DFT results

* Hf2Zr2NbS10 (space group P-3m1), neutral Zr vacancy, 45-atom cell, from the pure elements: HSE06+D3(BJ) (remark: doubtful: it includes the strain energy of another functional's geometry) formation energy 7.37 eV
* Ba₂RuO₂Se₂ (space group C2/m, no. 12): GGA-PBEsol largest spin moment on one atom 1.120 μB
* RuSi₄P₄ (space group P1, no. 1), Si-site Pb (Pb_Si) (site 2 of 4), substituted fraction x = 1/16: r2SCAN meta-GGA lattice constant a 4.973 Å, lattice constant b 5.712 Å, lattice constant c 6.215 Å, mean distance from the doped site to its 4 nearest neighbours 2.567 Å, change in volume per atom 2.385 %
* WCo (space group R-3m, no. 166), (10-10) facet, 4.6 Å thick layer: GGA-PBEsol density of states within about 0.2 eV of the Fermi level 1.100 states/eV per atom, spin polarisation near the Fermi level -6.15 %, largest spin moment on one atom 0.526 μB
* PdTi₂Ge₂ (space group P4/mbm, no. 127), (1 0 0) facet, 12.8 Å thick layer: r2SCAN meta-GGA surface energy 1.81 J/m2
* InSb₂Se (space group P-1, no. 2): GGA-PBEsol lattice constant a 4.118 Å, lattice constant b 7.047 Å, lattice constant c 8.814 Å, density 5.910 g/cm³, mean distance to the nearest neighbour 2.754 Å, shortest distance between two atoms 2.678 Å
* Ag3AsO4 (space group P-43n): HSE06 hybrid DFT density of states within about 0.4 eV of the Fermi level 0.004 states/eV per atom
* majindeite (Mg₂Mo₃O₈), Mg-site Cd (Cd_Mg) (6-fold site), substituted fraction x = 1/4: r2SCAN meta-GGA (remark: doubtful: a label or description may not fit the structure that was computed) lattice constant a 5.755 Å, lattice constant c 10.68 Å, mean distance from the doped site to its 6 nearest neighbours 2.291 Å, change in volume per atom 3.345 %
* Ruddlesden-Popper Ba₂SnO₄, Sn-site Ag (Ag_Sn), substituted fraction x = 1/5: r2SCAN meta-GGA calculated widest gap near the Fermi level 2.427 eV, calculated gap between filled and empty levels 0.411 eV
* PbSn5Se5S (space group Cm): r2SCAN meta-GGA (remark: doubtful: the cell and its end members may not have kept one structure) energy of mixing from PbSn5Se6 and PbSn5S6 in the C2/m structure -1.879 meV/atom
* Y2ScTe2 (space group P4/mbm), (100) surface, 12.0 Å film: r²SCAN+SOC density of states within about 0.2 eV of the Fermi level 1.000 states/eV per atom
* YZnSn₂ (space group P4/nmm, no. 129), (1 0 0) facet, 8.6 Å thick layer: optB88-vdW (remark: doubtful: it includes the strain energy of another functional's geometry) surface energy 1.03 J/m2
* BaSrCa₂Cu₂N₂ (space group Amm2, no. 38): HSE06 hybrid DFT energy of mixing from SrCaCuN and BaCaCuN in the Cmcm structure 0.932 meV/atom
* BiTaO₄ (space group Cm, no. 8), (0 1 0) facet, 3.9 Å thick layer: WC (remark: doubtful: it includes the strain energy of another functional's geometry) surface energy 0.60 J/m2
* MnPtSe₄ (space group P2/m, no. 10): PBEsol+DMFT calculated band gap 0.00 eV
* SrHfO₃ (space group Cmcm, no. 63): DD-RSH-CAM calculated widest gap near the Fermi level 6.841 eV, calculated gap between filled and empty levels 6.841 eV; vs lab value: SrHfO3 (cubic perovskite, Pm-3m): band gap 6.1 eV
* Ba3As2O2Se6 (space group P-3m1): r2SCAN meta-GGA (remark: doubtful) hole mass (harmonic mean over directions) 0.690 m_e
* AgCo₂NiF₈ (space group Cmmm, no. 65): GGA-PBEsol (remark: not the ground state) shear modulus (Hill average) 26.30 GPa, Young's modulus (Hill average) 72.90 GPa, largest spin moment on one atom 2.780 μB, Poisson's ratio (Hill average) 0.386, longitudinal speed of sound in a polycrystal 5.330 km/s, transverse speed of sound in a polycrystal 2.298 km/s
* SrRh₂P₂ (space group P3₂21, no. 154), Rh-site Fe (Fe_Rh) (site 2 of 2), substituted fraction x = 1/12: HSE06 hybrid DFT calculated widest gap near the Fermi level 0.385 eV, calculated gap between filled and empty levels 0.000 eV
* LaTaSi₃, (11-20)-cut slab, thickness ≈ 9 Å, indices referred to the ordered cell, Ga substituted for the outermost Si: HISS calculated band gap 0.00 eV
* WReSe₃S, freestanding sheet: optB88-vdW (remark: doubtful: the cell and its end members may not have kept one structure) energy of mixing from WReS4 and WReSe4 as such sheets 12.16 meV/atom
* Sc₂NiAl₈ (space group P4/mmm, no. 123), neutral antisite Ni on the Al sublattice (Ni_Al) (site 3 of 3), relative to the pure elements, supercell of 44 atoms: HSE06 hybrid DFT (remark: doubtful: it includes the strain energy of another functional's geometry) formation energy -0.13 eV
* LaPdZnGe₂ (space group I-4m2, no. 119), (1 0 0) facet, 6.3 Å thick layer: GGA-PBEsol (remark: doubtful: the cell's symmetry or starting geometry may have kept it from a lower structure) density of states within about 0.2 eV of the Fermi level 0.614 states/eV per atom
* ordered GaP₀.₃₇₅As₀.₆₂₅ (space group P2, no. 3), neutral antisite Ga on the As sublattice (Ga_As) (site 2 of 3), 32-site supercell: HISS (remark: doubtful) calculated widest gap near the Fermi level 0.976 eV, net spin moment of the cell 2 μB, largest spin moment on one atom 0.228 μB
* cubic GaN, Ga-site Te (Te_Ga), substituted fraction x = 1/16: HSE06 hybrid DFT calculated widest gap near the Fermi level 1.669 eV, calculated gap between filled and empty levels 0.000 eV; vs lab value: undoped GaN (cubic, F-43m): band gap 3.3 eV
* La₃VAlS₇ (space group P6₃, no. 173), neutral vacant La site (Va_La), relative to the pure elements, supercell of 24 atoms: r2SCAN meta-GGA (remark: not the ground state) formation energy 7.31 eV
* Ag₂AuCu₅ (space group Cmmm, no. 65): GGA-PBEsol volume 13.6 Å³/atom
* Cr₂AgS₄ (space group C2/m, no. 12): GGA-PBEsol longitudinal speed of sound in a polycrystal 4.475 km/s, transverse speed of sound in a polycrystal 2.009 km/s, elastic Debye temperature 260.6 K
* InGa3P2As2 (space group Amm2), Sn substituting for As, 1 in 8: mBEEF (remark: doubtful) net spin moment of the cell 0.222 μB, largest spin moment on one atom 0.046 μB
* RaCoO₆At (space group P312, no. 149), (11-20) facet, 5.2 Å thick layer: r²SCAN+rVV10 electron affinity 4.93 eV
* CdCl₂ (space group R-3m, no. 166), freestanding sheet, 1L nanosheet: r²SCAN+D3(BJ) electron affinity 3.68 eV
* YAgAl (space group P-62m, no. 189), (10-10) facet, 12.4 Å thick layer: PET-MAD-S 1.6 (machine-learned potential) surface energy 1.37 J/m2